[r²SCAN] Cs2CoSiO4 [Cmc21], V substituting for Si, 1 in 4: lattice constant a = 5.896 Å, lattice constant b = 12.45 Å, lattice constant c = 8.156 Å, mean distance from the doped site to its 4 nearest neighbours = 1.753 Å, change in volume per atom = 1.292 %
[PBEsol] NaMgIrH6 [F-43m, #216], neutral Na antisite on the Mg site, 36 atoms/cell: net spin moment of the cell = 1 μB, largest spin moment on one atom = 0.117 μB
[PBEsol] Ga5SbAs2Se3 [Pmm2]: volume = 24.8 Å³/atom
[PBEsol] In4Ga3As7 [Cm, #8]: calculated gap between filled and empty levels = 0.000 eV
[HISS] MgTiO3 [P-1, #2], (100) facet, 15.1 Å thick layer: electron affinity = 1.16 eV
[PBEsol] TaNb2Al9 [C2/m, #12], (100) facet, 8.6 Å thick layer: work function = 4.19 eV
[r²SCAN] Mg2Rh2Si [P4/mbm, #127], neutral Mg antisite on the Si site, 40 atoms/cell: mean outward shift of the defect site's first shell of neighbours = 0.186 Å, largest shift of a host atom = 0.186 Å
[LDA] InGa2B2P5 [R3m, #160], (11-20) facet, 5.4 Å thick layer (remark: doubtful: the cells may differ in a second way, such as a distortion that only some of them made, so their differences needn't come from the stated change): electron affinity = 4.61 eV